Calculated properties

G0W0@ωB97X-D3(BJ)//ωB97X-D3(BJ) run on gaseous Mg(NCO)2, name: bis(isocyanato)magnesium (remark: not checked against measurements) finished: binding energy of occupied level 2 (counted from the highest, with levels of like energy grouped) = 15.5 eV, binding energy of occupied level 3 (counted from the highest, with levels of like energy grouped) = 15.9 eV, binding energy of occupied level 4 (counted from the highest, with levels of like energy grouped) = 16.4 eV, binding energy of occupied level 5 (counted from the highest, with levels of like energy grouped) = 17.3 eV, binding energy of occupied level 6 (counted from the highest, with levels of like energy grouped) = 17.5 eV, binding energy of occupied level 7 (counted from the highest, with levels of like energy grouped) = 28.3 eV
hybrid DFT (HSE06) run on 4H-carborundum, Pt interstitial (Ptᵢ), 4H polytype, charge +1, spin 1/2, about C1 symmetry, nucleus: C with 4 Si at 1.88 to 1.90 Å, 2.99 Å from the atom with the most spin finished: principal ¹³C hyperfine value (smallest in size) = 18.2 MHz, principal ¹³C hyperfine value (middle in size) = 18.2 MHz, principal ¹³C hyperfine value (largest in size) = 28.8 MHz, core-polarization part of the isotropic ¹³C hyperfine coupling = -3.30 MHz
DD-RSH-CAM run on B4C (Cm), Cl on C's site, on the 2a site with 4 B neighbours at a mean 1.56 Å finished: zero phonon line (electron capture at charge +3) = 2.11 eV, relaxation energy (electron capture at charge +3) = 0.20 eV, mean phonon energy (electron capture at charge +3) = 80 meV, lower bound on the Huang Rhys factor (electron capture at charge +3) = 2.5, classical barrier to nonradiative capture (electron capture at charge +3) = 4.64 eV, emission peak if radiative (electron capture at charge +3) = 1.91 eV
ωB97X-D3(BJ) run on the gas-phase silylation Ni(CH2CHCH2)Cp + Si2Cl6 → Ni(SiCl3)Cp + SiCl3CH2CHCH2 finished: activation entropy at 298 K and 1 bar (from separated reactants, triplet path) = -169.4 J/(mol K), zero-point contribution to the activation enthalpy (from separated reactants, triplet path) = 0.5 kJ/mol
DFT (r2SCAN) run on amorphous In-Ga-Zn-O (In:Ga:Zn = 4:1:1), O atom (bonded to 1 In, 1 Ga and 1 Zn; 3.24 Å from the defect) at an O vacancy holding one H (charge -1; as H on metal; the missing O was bonded to 3 In and 1 Zn; nearest metals In at 1.9 Å, Zn at 2.2 Å, In at 2.3 Å, In at 2.5 Å and Ga at 3.2 Å) (remark: not checked against measurements; a learned potential made the glass; it may ionize in a larger cell; metals trap two of the electrons, and in HSE06 such forms are almost never as stable as charge +1; without the cell's charged background, about 0.2 eV higher per unit of positive charge; with the core hole its sign may differ) finished: initial-state O 1s binding-energy shift (relative to its element's mean in the defect-free film) = 0.36 eV, initial-state O 1s binding-energy shift (relative to the same atom without the defect) = 0.07 eV
rev-vdW-DF2 run on reaction Al(N(CH3)2)* → Al* + N(CH3)2* on Al/Rh-terminated RhAl(110) precovered with 5.9 P per nm², periodic surface cell of 1.01 square nanometres (remark: the barrier may be too high, as the path starts above the reactants' lowest state; the surface itself rearranges) finished: Al-N distance in the transition state (breaking bond) = 3.28 Å, magnitude of the transition state's imaginary frequency (rigid slab) = 14 cm-1, net Bader charge on the adsorbate in the transition state = 1.11 e, zero-point correction to the forward barrier = -0.04 eV
r2SCAN+rVV10 run on antipolar Pbca phase of HfO₂ with Al and W substituted on 12.5% and 6.25% of the cation sites, respectively, relaxed lattice parameters and positions (zero stress), one Hf₂₆Al₄W₂O₆₄ SQS, no configurational averaging (remark: not checked against measurements) finished: shortest edge of the pseudocubic cell = 4.943 Å, middle edge of the pseudocubic cell = 5.004 Å, longest edge of the pseudocubic cell = 5.171 Å
LAK on r2SCAN geometries run on a-Ga-Zn-O (cation ratio Ga:Zn = 2:1), Ga atom (bonded to 4 O; to 5 O without the defect; 3.90 Å from the defect) at interstitial H (charge -1; as a hydroxyl; nearest metals Ga at 2.4 Å, Ga at 2.4 Å, Ga at 2.7 Å, Zn at 2.8 Å and Ga at 3.1 Å) (remark: such values missed their lab check; a learned potential made the glass; metals trap two of the electrons; includes a lasting rearrangement of the glass; the sign means little, as η is near 1) finished: quadrupole coupling C_Q of ⁷¹Ga = 10.9 MHz